First-principles data

Crystal  System  Method  Remark  Result
single oxygen vacancy with an added SH unit near the amorphous HfO2/amorphous In2O3 heterointerface  distance from interface 1 into the amorphous In2O3: 0.6 Å  HSE06  one site in one model; a lower state of another sort isn't counted; a lower structure may be missing; the passivant doesn't stay bonded at the defect; includes a wider rearrangement of the stack; its depth differs with its charge; not checked against measurements  passivation reaction energy (negative if exothermic) exchanging atoms with orthorhombic S8 and H2 molecules (Fermi level at mid-gap of amorphous In2O3) -2.56 eV; energy of reaction for passivation from H2S with 1/2 H2 given off, Fermi energy at midgap of amorphous In2O3 (negative = exothermic) -2.13 eV
Si dangling bond (backed by three O) with added SH near the interface of SiO2 on Si0.75Ge0.25(001) strained to Si  distance from interface 2 into the amorphous SiO2: 3.6 Å  HISS  one site in one model; the site was built around H, so may be tight; a lower structure may be missing; its depth differs with its charge; not checked against measurements  passivation reaction energy (negative if exothermic) exchanging atoms with orthorhombic S8 and H2 molecules (Fermi level at mid-gap of Si0.75Ge0.25) -2.77 eV; energy of passivation by H2S with release of 1/2 H2 (exothermic if negative), Fermi level at mid-gap of Si0.75Ge0.25 -2.28 eV
Si dangling bond (backed by three O) with added SH near the interface of SiO2 on Si(110)  distance from interface 2 into the amorphous SiO2: 4.3 Å  HSE06  one site in one model; the site was built around H, so may be tight; a lower structure may be missing; not checked against measurements  passivation reaction energy (negative if exothermic) exchanging atoms with orthorhombic S8 and H2 molecules (Fermi level at mid-gap of Si) -2.00 eV; ΔE_rxn for passivation (H2S in, 1/2 H2 out, EF at Si midgap, neg. = exothermic) -1.57 eV
Ga dangling bond (backed by two As and one O) with added SH near the interface of Al2O3 on cation-terminated In0.5Ga0.5As(001)  depth 0.3 Å in In0.5Ga0.5As from interface 2, between its lower cation-terminated (001) face and Al2O3  HSE06  one site in one model; the site was built around H, so may be tight; a lower structure may be missing; the passivant also bonds to other atoms; not checked against measurements  passivation reaction energy (negative if exothermic) exchanging atoms with orthorhombic S8 and H2 molecules (Fermi level at mid-gap of In0.5Ga0.5As) -0.63 eV; energy of passivation by H2S with release of 1/2 H2 (exothermic if negative), Fermi level at mid-gap of In0.5Ga0.5As -0.20 eV